Computed values

trigonal MgCd3SeTe3 (P3m1, no. 156) (+1.5% [11-20] uniaxial strain) was studied in PBEsol+D3(BJ), where its E(ε) − E(0) equals 0.702 meV per atom and its σ (uniaxial, tension positive) equals 0.522 GPa.
tetragonal BaZn4GeSi2 (P4/mmm, no. 123) was studied in DFT-PBEsol, where its D(E) averaged from about 0.2 eV below to about 0.2 eV above E_F equals 0.215 states/eV per atom.